Simulation summary

| Formula | System | Functional | Remark | Minimum energy thermochemically required for the reaction at 0 K [eV] |
|---|---|---|---|---|
| gas-phase dissociative ionization e⁻ + HfMeF2 → HfMeF⁺ + F + 2 e⁻ | - | CCSD(T)//ωB97X-D3(BJ) | not checked against measurements | 13.81 |
| gas-phase dissociative electron attachment e⁻ + HfCl3(NEtMe) → HfCl2(NEtMe) + Cl⁻ | - | B2GP-PLYP-D3(BJ)//ωB97X-D3(BJ) | not checked against measurements | 1.87 |
| gas-phase dissociative electron attachment e⁻ + MoCp2F2 → MoCp2F + F⁻ | - | PBE0-D3(BJ)//ωB97X-D3(BJ) | not checked against measurements | 0.62 |
| gas-phase dissociative ionization e⁻ + SbCl2(OEt) → SbCl2 + OEt⁺ (rearranged) + 2 e⁻ | - | CCSD(T)//ωB97X-D3(BJ) | not checked against measurements | 9.55 |
| dissociative electron attachment to gas-phase PdOCl yielding Cl⁻ and PdO | - | ωB97M-V//ωB97X-D3(BJ) | not checked against measurements | -0.73 |
| gas-phase dissociative electron attachment e⁻ + EtPO3H2 → PO(OH)2⁻ + C2H5 | parent molecule: ethylphosphonic acid | r2SCAN-D4//ωB97X-D3(BJ) | not checked against measurements | 1.37 |
| the gas-phase dissociative electron attachment e⁻ + SOF4 → SF4⁻ + O | - | PBE0-D3(BJ)//ωB97X-D3(BJ) | not checked against measurements | 1.99 |
| dissociative electron attachment to gas-phase FeI2(CO)4 yielding I⁻ and FeI(CO)4 | - | ωB97M-V//ωB97X-D3(BJ) | not checked against measurements | -1.21 |
| the gas-phase dissociative ionization e⁻ + Mo(MeCp)(CO)(NO) → Mo(CO)(NO)⁺ + MeCp + 2 e⁻ | - | r2SCAN-D4//ωB97X-D3(BJ) | not checked against measurements; the double hybrid and the other functionals disagree | 11.59 |
| process BS(g) + e⁻ → B⁺(g) + S(g) + 2e⁻ | - | ωB97M-V//ωB97X-D3(BJ) | not checked against measurements | 13.98 |
| gas-phase dissociative ionization e⁻ + YCp → Y⁺ + Cp + 2 e⁻ | - | B2GP-PLYP-D3(BJ)//ωB97X-D3(BJ) | not checked against measurements; a ground state's spin is unsure | 10.35 |
| gas-phase dissociative ionization e⁻ + ZrEt4 → ZrEt3 + C2H5⁺ + 2 e⁻ | - | PBE0-D3(BJ)//ωB97X-D3(BJ) | not checked against measurements | 11.00 |
| gas-phase dissociative attachment (e + FeH2(CO) → CO + FeH2⁻) | - | r2SCAN-D4//ωB97X-D3(BJ) | not checked against measurements; a ground state's spin is unsure | -0.34 |
| gas-phase ion-pair formation e⁻ + AlMe2F → AlMe2⁺ + F⁻ + e⁻ | - | B2GP-PLYP-D3(BJ)//ωB97X-D3(BJ) | not checked against measurements | 9.64 |
| electron-induced dipolar dissociation of gaseous ZrFCl into F⁻ and ZrCl⁺ | - | r2SCAN-D4//ωB97X-D3(BJ) | not checked against measurements | 10.14 |
| electron-induced ionization and fragmentation of an isolated Mg(OAc) molecule into atomic magnesium and a rearranged OAc⁺ ion (2 outgoing electrons) | - | PBE0-D3(BJ)//ωB97X-D3(BJ) | not checked against measurements | 11.40 |
| gas-phase dissociative electron attachment e⁻ + SiCl3(NHtBu) → SiCl2(NHtBu)⁻ + Cl | - | B2GP-PLYP-D3(BJ)//ωB97X-D3(BJ) | not checked against measurements | 2.54 |
| the gas-phase dissociative ionization e⁻ + SiCl2(NMe2)2 → SiCl2(NMe2) + NMe2⁺ + 2 e⁻ | - | PBE0-D3(BJ)//ωB97X-D3(BJ) | not checked against measurements; a ground state's spin is unsure; the ion is taken intact, though it has a lower isomer | 12.65 |
| gas-phase ion-pair formation e⁻ + SnH(vinyl) → Sn(vinyl)⁺ + H⁻ + e⁻ | - | CCSD(T)//ωB97X-D3(BJ) | not checked against measurements | 8.64 |
| the gas-phase dissociative electron attachment e⁻ + InMe2(O2CH) → InMe2⁻ + O2CH | - | r2SCAN-D4//ωB97X-D3(BJ) | not checked against measurements | 3.20 |
| gas-phase dissociative ionization e⁻ + Ru(EtCp)Et(CO) → Ru(EtCp)(CO)⁺ + C2H5 + 2 e⁻ | - | ωB97M-V//ωB97X-D3(BJ) | not checked against measurements | 9.15 |
| the gas-phase ion-pair formation e⁻ + MoO2ClI → MoO2I⁺ + Cl⁻ + e⁻ | - | B2GP-PLYP-D3(BJ)//ωB97X-D3(BJ) | not checked against measurements | 9.54 |
| dissociative electron attachment to gas-phase RhF(NH2) yielding F⁻ and Rh(NH2) | - | r2SCAN-D4//ωB97X-D3(BJ) | not checked against measurements; a ground state's spin is unsure | 1.13 |
| gas-phase dissociative ionization e⁻ + Te(SiMe3)2 → Te(SiMe3)⁺ + SiMe3 + 2 e⁻ | - | CCSD(T)//ωB97X-D3(BJ) | not checked against measurements | 10.90 |